Calculated properties

| Formula | Case | Functional | Remark | Result |
|---|---|---|---|---|
| gaseous hexafluorobutadiene (C4F6) | C atom (bonded to 2 F and C; one of 2 alike), isolated molecule | RPBE ΔSCF on r²SCAN+rVV10 geometries | - | C 1s CEBE (vs. vacuum, calibrated to one measured line) 295.71 eV; C 1s binding energy shift relative to C bonded to 4 H in gas-phase CH4 4.87 eV |
| amorphous InGaZnO4 with a low mass density of 4.75 g cm⁻³ | Ga atom (neighbours O at 1.83, 1.83, 1.84 and 1.86 Å; nearest metal In at 2.98 Å; 3.48 Å from the defect) at interstitial H (charge 0; as H on metal; nearest metals Zn at 1.6 Å, Ga at 3.5 Å, Ga at 4.1 Å, Ga at 4.2 Å and In at 4.4 Å) | r²SCAN | a learned potential made the glass; this method's Ga and In couplings were 30 to 70% too small in two measured radicals; the isotropic part lacks core polarization; this form is never the stable one in HSE06 | ⁶⁹Ga Fermi-contact hyperfine constant -35.9 MHz; smallest-magnitude principal value of the ⁶⁹Ga hyperfine tensor -33.5 MHz; principal ⁶⁹Ga HFCC (middle in magnitude) -36.3 MHz; largest-magnitude principal value of the ⁶⁹Ga hyperfine tensor -37.7 MHz |